| crystal | symmetry | theory | result |
|---|---|---|---|
| tetragonal BeMgTe₂ | No. 122 | r²SCAN+rVV10 | electron DOS mass 0.38 m_0; smallest principal value of the conduction-band effective mass tensor 0.33 m_0; largest principal value of the conduction-band effective mass tensor 0.54 m_0; vertical energy gap from the conduction band edge to the next band up 0.82 eV; hole density-of-states effective mass 1.04 m_0; smallest principal effective mass of holes 0.61 m_0 |
| cubic Na₂O₃Sn₂ | No. 199 | DFT-r2SCAN | electron DOS mass 1.92 m_0; smallest principal value of the conduction-band effective mass tensor 0.46 m_0; largest principal value of the conduction-band effective mass tensor 0.46 m_0; vertical energy gap from the conduction band edge to the next band up 0.96 eV; hole density-of-states effective mass 0.10 m_0; smallest principal effective mass of holes 0.11 m_0 |
| trigonal GaGeSe | No. 164 | r²SCAN+rVV10 | electron DOS mass 0.12 m_0; smallest principal value of the conduction-band effective mass tensor 0.10 m_0; largest principal value of the conduction-band effective mass tensor 0.14 m_0; vertical energy gap from the conduction band edge to the next band up 1.16 eV; hole density-of-states effective mass 1.57 m_0; smallest principal effective mass of holes 0.28 m_0 |
| orthorhombic ClCsI₂Sn | No. 62 | r²SCAN+rVV10 | electron DOS mass 2.76 m_0; smallest principal value of the conduction-band effective mass tensor 0.25 m_0; largest principal value of the conduction-band effective mass tensor 15.38 m_0; vertical energy gap from the conduction band edge to the next band up 0.03 eV; hole density-of-states effective mass 1.99 m_0; smallest principal effective mass of holes 0.49 m_0 |
| double perovskite Ca₂CrO₆Sb | - | r²SCAN+U | electron DOS mass 1.08 m_0; minimum CB to CB+1 separation ΔE_min around the CBM 0.00 eV; smallest principal value of the conduction-band effective mass tensor 1.07 m_0; largest principal value of the conduction-band effective mass tensor 1.31 m_0; vertical energy gap from the conduction band edge to the next band up 1.31 eV; hole density-of-states effective mass 2.92 m_0 |
| rhombohedral GePtSe | No. 146 | r²SCAN+rVV10 | electron DOS mass 0.98 m_0; smallest principal value of the conduction-band effective mass tensor 0.26 m_0; largest principal value of the conduction-band effective mass tensor 0.36 m_0; vertical energy gap from the conduction band edge to the next band up 0.51 eV; hole density-of-states effective mass 1.64 m_0; smallest principal effective mass of holes 0.31 m_0 |
| double perovskite BiBr₆Cs₂In | - | r²SCAN+rVV10 | electron DOS mass 0.85 m_0; smallest principal value of the conduction-band effective mass tensor 0.29 m_0; largest principal value of the conduction-band effective mass tensor 0.29 m_0; vertical energy gap from the conduction band edge to the next band up 0.00 eV; hole density-of-states effective mass 0.06 m_0; smallest principal effective mass of holes 0.06 m_0 |
| monoclinic CsO₈SbV₂ | No. 14 | DFT-r2SCAN | electron DOS mass 5.75 m_0; smallest principal value of the conduction-band effective mass tensor 1.34 m_0; vertical energy gap from the conduction band edge to the next band up 0.01 eV; hole density-of-states effective mass 8.46 m_0; smallest principal effective mass of holes 2.45 m_0; splitting between the top two valence bands at the VBM 0.02 eV |
| monoclinic As₂Ba₂Cd₂Sb | No. 12 | r²SCAN+rVV10 | electron DOS mass 0.41 m_0; smallest principal value of the conduction-band effective mass tensor 0.17 m_0; largest principal value of the conduction-band effective mass tensor 2.77 m_0; vertical energy gap from the conduction band edge to the next band up 0.47 eV; hole density-of-states effective mass 1.00 m_0; smallest principal effective mass of holes 0.16 m_0 |
| Cu2ZnGeSe4 | I-4 | DFT-r2SCAN | electron DOS mass 0.07 m_0; smallest principal value of the conduction-band effective mass tensor 0.07 m_0; largest principal value of the conduction-band effective mass tensor 0.08 m_0; vertical energy gap from the conduction band edge to the next band up 1.62 eV; hole density-of-states effective mass 0.82 m_0; smallest principal effective mass of holes 0.52 m_0 |
| perovskite strontium cerate | - | DFT-r2SCAN | electron DOS mass 44.85 m_0; vertical energy gap from the conduction band edge to the next band up 0.03 eV; hole density-of-states effective mass 5.23 m_0; smallest principal effective mass of holes 3.06 m_0; maximum eigenvalue of the hole effective-mass tensor 3.64 m_0; splitting between the top two valence bands at the VBM 0.06 eV |
| KBa2SbO | P4/mmm | r²SCAN+rVV10 | electron DOS mass 0.25 m_0; smallest principal value of the conduction-band effective mass tensor 0.10 m_0; largest principal value of the conduction-band effective mass tensor 0.46 m_0; vertical energy gap from the conduction band edge to the next band up 0.80 eV; hole density-of-states effective mass 0.81 m_0; smallest principal effective mass of holes 0.28 m_0 |
| monoclinic Br₂Te₂Th | No. 12 | r²SCAN+rVV10 | electron DOS mass 1.51 m_0; smallest principal value of the conduction-band effective mass tensor 0.09 m_0; largest principal value of the conduction-band effective mass tensor 17.72 m_0; vertical energy gap from the conduction band edge to the next band up 1.15 eV; hole density-of-states effective mass 2.67 m_0; smallest principal effective mass of holes 0.44 m_0 |
| α-potassium ditelluride | - | r²SCAN+rVV10 | electron DOS mass 1.19 m_0; smallest principal value of the conduction-band effective mass tensor 0.09 m_0; largest principal value of the conduction-band effective mass tensor 6.59 m_0; vertical energy gap from the conduction band edge to the next band up 0.13 eV; hole density-of-states effective mass 2.10 m_0; smallest principal effective mass of holes 0.63 m_0 |
| rhombohedral CI₂Y₂ | No. 166 | r²SCAN+D4 | electron DOS mass 2.14 m_0; minimum CB to CB+1 separation ΔE_min around the CBM 2.86 eV; smallest principal value of the conduction-band effective mass tensor 0.38 m_0; largest principal value of the conduction-band effective mass tensor 7.48 m_0; vertical energy gap from the conduction band edge to the next band up 3.23 eV; hole density-of-states effective mass 1.66 m_0 |
| tetragonal Br₂Cd₇Te₆ | No. 115 | r²SCAN+rVV10 | electron DOS mass 0.12 m_0; smallest principal value of the conduction-band effective mass tensor 0.12 m_0; largest principal value of the conduction-band effective mass tensor 0.13 m_0; vertical energy gap from the conduction band edge to the next band up 1.12 eV; hole density-of-states effective mass 1.87 m_0; smallest principal effective mass of holes 0.51 m_0 |
| triclinic Li₂NbS₃ | No. 2 | DFT-r2SCAN | electron DOS mass 1.68 m_0; smallest principal value of the conduction-band effective mass tensor 0.63 m_0; largest principal value of the conduction-band effective mass tensor 9.22 m_0; vertical energy gap from the conduction band edge to the next band up 0.74 eV; hole density-of-states effective mass 4.52 m_0; smallest principal effective mass of holes 1.39 m_0 |
| orthorhombic As₂SSn | No. 31 | r²SCAN+rVV10 | electron DOS mass 0.43 m_0; smallest principal value of the conduction-band effective mass tensor 0.12 m_0; largest principal value of the conduction-band effective mass tensor 0.64 m_0; vertical energy gap from the conduction band edge to the next band up 1.24 eV; hole density-of-states effective mass 0.48 m_0; smallest principal effective mass of holes 0.13 m_0 |
| orthorhombic NaO₄Tl₂V | No. 44 | DFT-r2SCAN | electron DOS mass 1.90 m_0; smallest principal value of the conduction-band effective mass tensor 0.74 m_0; largest principal value of the conduction-band effective mass tensor 3.03 m_0; vertical energy gap from the conduction band edge to the next band up 0.67 eV; hole density-of-states effective mass 1.61 m_0; smallest principal effective mass of holes 0.55 m_0 |
| KSn2I5 | I4/mcm | r²SCAN+rVV10 | electron DOS mass 0.85 m_0; smallest principal value of the conduction-band effective mass tensor 0.21 m_0; vertical energy gap from the conduction band edge to the next band up 0.64 eV; hole density-of-states effective mass 4.73 m_0; smallest principal effective mass of holes 1.41 m_0; maximum eigenvalue of the hole effective-mass tensor 2.50 m_0 |
| monoclinic Ga₂SeTe₂ | No. 9 | r²SCAN+rVV10 | electron DOS mass 0.73 m_0; smallest principal value of the conduction-band effective mass tensor 0.23 m_0; largest principal value of the conduction-band effective mass tensor 0.56 m_0; vertical energy gap from the conduction band edge to the next band up 0.20 eV; hole density-of-states effective mass 1.50 m_0; smallest principal effective mass of holes 0.43 m_0 |
| rhombohedral N₂SnZr | No. 160 | DFT-r2SCAN | electron DOS mass 1.00 m_0; smallest principal value of the conduction-band effective mass tensor 0.39 m_0; largest principal value of the conduction-band effective mass tensor 0.73 m_0; vertical energy gap from the conduction band edge to the next band up 2.16 eV; hole density-of-states effective mass 4.79 m_0; smallest principal effective mass of holes 0.57 m_0 |
| orthorhombic magnesium germanium nitride | No. 26 | DFT-r2SCAN | electron DOS mass 0.24 m_0; smallest principal value of the conduction-band effective mass tensor 0.19 m_0; largest principal value of the conduction-band effective mass tensor 0.29 m_0; vertical energy gap from the conduction band edge to the next band up 1.97 eV; hole density-of-states effective mass 4.89 m_0; smallest principal effective mass of holes 0.57 m_0 |
| Sc3Ga5O12 | Pc | DFT-r2SCAN | electron DOS mass 0.40 m_0; smallest principal value of the conduction-band effective mass tensor 0.38 m_0; largest principal value of the conduction-band effective mass tensor 0.48 m_0; vertical energy gap from the conduction band edge to the next band up 1.30 eV; hole density-of-states effective mass 9.07 m_0; smallest principal effective mass of holes 5.43 m_0 |